DFT results

Formula & System & Functional & Remark & Result \\
\hline
(O2)_i in amorphous In–Ga–Zn–O (In:Ga:Zn = 1:4:1) & charge -2, as a peroxide ion, with O bonded to Ga at 1.92 Å, In at 2.09 Å, and O bonded to Ga at 1.88 Å & r2SCAN & a learned potential made the glass & oxygen–oxygen bond length 1.456 Å; highest harmonic vibrational frequency of the defect atoms (host fixed) 950 cm^-1; average Bader charge of those O atoms -0.71 e \\
low-density amorphous InGaZnO4 (4.75 g/cm³) & Ga atom (bonded to 4 O at 1.80 to 1.88 Å) (the higher in coupling of 2 such), defect-free, melt-quenched sample 4 & r2SCAN with semicore states & such values missed their lab check; a learned potential made the glass & ⁷¹Ga quadrupolar coupling constant C_Q -17.0 MHz \\
sublimation Ga2(C7H17N2)2Cl2H2(s) → Ga2(C7H17N2)2Cl2H2(g) (C7H17N2 has SMILES CN(C)CC(C)(C)C[NH-]) & 2 formula units per primitive cell of the P21/c molecular crystal & r2SCAN-D4//rev-vdW-DF2 & the same calculation in rev-vdW-DF2 missed its lab check on differences between like compounds & E_sub (no ZPE or thermal corrections) 139.8 kJ/mol; approximate solid-to-gas enthalpy change at 298 K (static energy change − 2RT) 134.8 kJ/mol; van der Waals (D4) contribution to the static-lattice sublimation energy 87.4 kJ/mol \\
AlEt3 adsorbed on β-Si3N4(0001) with 6.0 OH and 6.0 NH per nm² & adsorbed without dissociation, 0.67/nm² & r2SCAN+rVV10 & the surface is metastable, as it has a lower form & adsorbate charge state from Bader charge analysis (net charge, electron gain negative) 0.05 e; adsorbate-induced shift of the vacuum level 0.11 eV \\
clean Al(100) surface after uptake of 0.8 O atoms/nm² & surface area of 1.27 nm² per cell & r2SCAN+rVV10 & a rebuilt layer, which a real surface needn't reach & mean Bader charge before modification of surface Al bonded to 1 O of the added atoms 0.00 e; mean Bader charge of surface Al bonded to 1 added O, after modification 0.71 e; initial mean bond distance to back-bonded Al neighbours, intact bonds, for surface Al that takes up 1 added O 2.836 Å; mean Al–Al back-bond length after modification, intact back bonds of surface Al bonded to 1 added O 2.915 Å \\
gaseous C2F5⁻ & singlet, anion of: pentafluoroethyl radical & ωB97X-D3(BJ) & - & energy of zero-point vibrations 0.609 eV; harmonic wavenumber of the lowest-frequency vibration 97 cm^-1; max. harmonic vib. freq. 1269 cm^-1 \\
a-Si4O5N2 & one Ne atom & r2SCAN on r2SCAN+rVV10 geometries & not checked against measurements; a learned potential made the glass & incorporation energy at the lowest-energy site (relative to the isolated gas species, negative if bound, median of 5 supercells) -0.05 eV \\
dehydrated a-SiO2 (1.4 free OH nm⁻², strained and exposed Si) & reaction SiMe3(NMe2) → SiMe3* + NMe2* (opening one of the surface's Si-O bonds; SiMe3(NMe2) = (dimethylamino)trimethylsilane), A = 1.45 nm² per cell & r2SCAN+rVV10 & this method missed its lab check on barriers; a lower path may exist; an unconfirmed saddle; one patch of a glass that a learned potential made; the slab has a lower form & surface reaction barrier starting from the adsorbed state 0.89 eV; ΔE‡ relative to the separated reactants -0.97 eV \\
the gas-phase dissociative ionization e⁻ + InMe(CF3) → In(CF3) + CH3⁺ + 2 e⁻ & - & ωB97M-V//ωB97X-D3(BJ) & not checked against measurements & minimum energy thermochemically required for the reaction at 0 K 10.71 eV \\
free pair of neutral helium and fluorine atoms & lowest state found, E(AB) − E(A) − E(B) & scalar-relativistic Hartree-Fock & not checked against measurements & potential energy of interaction with the atoms 0.6 Å apart 25.40 eV; potential energy of interaction with the atoms 0.7 Å apart 17.25 eV; potential energy of interaction with the atoms 0.8 Å apart 12.96 eV; potential energy of interaction with the atoms 0.9 Å apart 9.255 eV; potential energy of interaction with the atoms 1 Å apart 6.389 eV; potential energy of interaction with the atoms 1.1 Å apart 4.376 eV \\
amorphous HfO2 with 6.7 OH per nm² & surface O atom (bonded to H and Hf, and to Zr of the adsorbate; level with the adsorbate-free surface's top heavy atom; one of 2 alike) beside reacted Zr(NMe2)4 (turned into C8H25N4Zr (with H from the slab, on Hf and O)), coverage 0.84 per nm² & HSE06 ΔSCF on r2SCAN+rVV10 geometries & its lab check passed, but had no case like this; one small patch, and a learned potential made the glass; other products may be lower & O 1s core-level binding energy (CLBE, from the surface's pre-adsorption vacuum level, aligned to one measured peak) 536.29 eV; ΔBE(O 1s) vs. the substrate peak 1.94 eV \\
clean ruthenium (0001) surface & HfCl4 adsorbed on a full inhibitor layer of butylphosphonic acid (bound by BuPO3H2 → PC4H10O3* + ½ H2; 5.7 per nm²), A = 1.57 nm² per cell & rev-vdW-DF2//r2SCAN+rVV10 & not checked against measurements; the reference layer relaxed to a lower form & ΔE_ads for the molecularly adsorbed state (negative = stable) -0.38 eV \\
adsorbed NbBr5 + adsorbed Si → adsorbed NbBr4 + adsorbed SiBr on Si-terminated NbSi2(10-12) & - & RPBE//rev-vdW-DF2 & further bonds break past the saddle & activation energy Ea (reference: reactants adsorbed separately) 0.52 eV \\
SiHI3_ads → SiHI2_ads + I_ads on silicon-terminated TaSi2(10-12) & - & harmonic transition-state theory on rev-vdW-DF2 & this method missed its lab check on barriers; the surface itself rearranges & log10 of the reverse reaction rate per site in s⁻¹ at unit coverages and 300 °C -2.5 \\
bare, unpassivated (001) surface of the C54 polymorph of TiSi2 & C atom (bonded to 2 H, N and C; one of 4 alike) of intact adsorbed SiH2(NEt2)2, adsorption density 0.64 nm⁻² & RPBE ΔSCF on r2SCAN+rVV10 geometries & not checked against measurements; the thin slab distorts; the surface is metastable, as it has a lower form; partly dissociated, with a bond stretched by over 18% & core-level C 1s binding-energy shift (relative to C bonded to 2 H, N and C in gaseous SiH2(NEt2)2, after adding the adsorbate-free surface's work function) -1.84 eV \\
CH3Cl(ads) on Ir(111) & - & optB88-vdW//rev-vdW-DF2 & the same calculation in rev-vdW-DF2 missed its lab check on binding energies & harmonic ΔG_ads at 200 °C, 10 Pa 0.52 eV; harmonic ΔG_ads at 300 °C, 10 Pa 0.74 eV; harmonic ΔG_ads at 400 °C, 10 Pa 0.96 eV \\